{"compound": "chalcopyrite BeSiAs2", "space_group": "I-42d", "method": "HSE06 with spin-orbit coupling", "electron density-of-states effective mass on the n side [m_0]": 0.92, "theoretical smallest vertical gap relative to the band gap Eg [eV]": 0.00}
{"compound": "BaZnGe3", "space_group": "I4mm", "method": "r2SCAN meta-GGA", "G-modulus [GPa]": 27, "Young modulus [GPa]": 71}
{"compound": "TaWCuAl5", "space_group": "Pmm2", "method": "Meep, on r2SCAN", "extinction ratio of the wire grid at 365 nm [dB]": 48.3, "wire grid polarizer transmission (365 nm) [%]": 60}
{"compound": "SrLaVO5", "space_group": "P21/c", "method": "r2SCAN meta-GGA", "Raman scattering efficiency of the strongest peak above 50 cm⁻¹ [10⁻⁹ per cm and steradian]": 118.2, "total Raman dS/dΩ (non-LO modes with ω > 50 cm⁻¹) [10⁻⁹ per cm and steradian]": 830.4, "strongest-peak-to-total Raman area ratio A_peak/A_total [%]": 14, "highest zone-centre vibrational wavenumber excluding the longitudinal-optical (LO) shift [cm⁻¹]": 929}